## InHF2 [P4/mmm]
SevenNet-l3i5 (machine-learned potential) results
formation energy from the elements: -1.59 eV per atom